First-principles data

crystal  symmetry  system  theory  remark  Hf-177 isotropic HFCC [MHz]  dipolar ¹⁷⁷Hf hyperfine coupling constant T (A∥ = a_iso + 2T) [MHz]
HfO2  Pca21  Si on Hf's site, charge +1, spin 1/2, about C1 symmetry, nucleus: Hf with 7 O at 2.10 to 2.24 Å, 3.62 Å from the atom with the most spin  DD-PBE0 on HSE06 geometries  the electron may be partly the host's own; the isotropic part lacks core polarization  -7.76  0.23